| Compound | Space group | Case | Method | Remark | Result |
|---|---|---|---|---|---|
| MgTaCo2 | P4/mmm | biaxially strained by +0.8% in the (001) plane | PET-OMat-S (machine-learned potential) | - | energy relative to the unstrained cell 1.021 meV/atom; mean in-plane stress, positive in tension 1.421 GPa |
| TiIr5 | Cmmm | - | HSE | - | volume 14 Å³/atom |
| Y2VAsO8 | I-4m2 | - | SevenNet-l3i5 (machine-learned potential) | - | volume 14 Å³/atom |
| K3RbGe2As4 | Cm | +2% [100] uniaxial strain | r²SCAN | without LO-TO splitting | highest zone-center phonon 270 cm-1 |